Calculated properties

Within r2SCAN, the (001) facet of Sc2GaN3 (Cmc2_1) is found to have an E_surf of 1.11 J/m2.
The (10-10) facet of SrAuHg4 (P-6) was studied in r2SCAN, where its E_surf equals 0.39 J/m2.
Within r2SCAN+rVV10, the (111) facet of HgPtSe (F-43m) (remark: perhaps lowered by a distortion) is found to have an E_surf of 0.62 J/m2.
Within r2SCAN, the (110) surface of chalcopyrite CdSnP2 (I-42d) is found to have an E_surf of 0.70 J/m2.
The (10-11) facet of Sc2Ru3Si (P6_3/mmc) was studied in r2SCAN, where its E_surf equals 1.99 J/m2.
Within r2SCAN, the (010) facet of In4B9Se9 (P-1) is found to have an E_surf of 0.10 J/m2.
Within r2SCAN+rVV10, the (010) facet of titanium oxydibromide (Imm2) is found to have an E_surf of 0.13 J/m2.
Within r2SCAN+rVV10, the (10-17) surface of InGaSe2 (P-6m2) (remark: may be polar) is found to have an E_surf of 0.62 J/m2.
Within r2SCAN, the (111) facet of Ba3MgGeN4 (Pnna) is found to have an E_surf of 0.82 J/m2.
Within r2SCAN, the (221) surface of PtCu3 (Pm-3m) is found to have an E_surf of 1.82 J/m2.
The (112) surface of AgIn(SeO4)2 (C2/m) was studied in r2SCAN, where its E_surf equals 0.38 J/m2.
Within r2SCAN, the (111) facet of SmNiH4 (Cmcm) (treated as non-magnetic) is found to have an E_surf of 0.91 J/m2.
Within r2SCAN+rVV10, the (100) facet of BaPd3Hf4O12 (Im-3) (remark: may be polar) is found to have an E_surf of 1.36 J/m2.
Within r2SCAN+rVV10, the (10-14) facet of Li4MgTe3 (R-3m) is found to have an E_surf of 0.34 J/m2.
The (511) surface of Sr6CaBi2F10 (Cmmm) was studied in r2SCAN, where its E_surf equals 0.49 J/m2.
The (011) surface of Rb3ReO5 (P212121) was studied in r2SCAN, where its E_surf equals 0.24 J/m2.
The (120) facet of AgO2 (P4_2/mnm) was studied in r2SCAN (remark: perhaps lowered by a distortion), where its E_surf equals 0.37 J/m2.
Within r2SCAN, the (114) facet of LiVN2 (I-42d) (remark: may be polar) is found to have an E_surf of 1.86 J/m2.
Within r2SCAN+rVV10, the (2-1-13) facet of stannous oxide (R3) is found to have an E_surf of 0.60 J/m2.
The (10-11) facet of MgBeBN (P6_3/mmc) was studied in r2SCAN, where its E_surf equals 1.74 J/m2.
The (01-11) surface of Li3Cu2Zn4 (P-3m1) was studied in r2SCAN, where its E_surf equals 1.02 J/m2.
Within r2SCAN, the (10-10) facet of Zr3SiC2 (P6_3/mmc) is found to have an E_surf of 1.84 J/m2.
Within r2SCAN, the (211) facet of Cu6AlSi (Pmm2) is found to have an E_surf of 1.50 J/m2.
The (510) facet of LiGe2Br5 (Cm) was studied in r2SCAN+rVV10, where its E_surf equals 0.19 J/m2.
Within r2SCAN, the (010) facet of Ba2LaGaTe3Se2 (Ima2) is found to have an E_surf of 0.38 J/m2.
The (110) facet of GdAgTi2O6 (Pmn2_1) was studied in r2SCAN, where its E_surf equals 1.06 J/m2.
Within r2SCAN, the (100) facet of BaZnGe3 (I4mm) is found to have an E_surf of 0.54 J/m2.
Within r2SCAN, the (11-22) surface of PbSb2O6-type SrSb2O6 (P-31m) is found to have an E_surf of 1.08 J/m2.
The (211) facet of Al2WO6 (P4_2/mnm) was studied in r2SCAN, where its E_surf equals 1.16 J/m2.
The (20-21) facet of Pd3Pb2Sb (P6_3/mmc) was studied in r2SCAN, where its E_surf equals 0.79 J/m2.
Within PBEsol, the (100) facet of ScZr3Os4 (Im-3m) is found to have an E_surf of 2.93 J/m2.
The (11-21) facet of Pd3CuZn5 (P-31m) was studied in r2SCAN, where its E_surf equals 1.35 J/m2.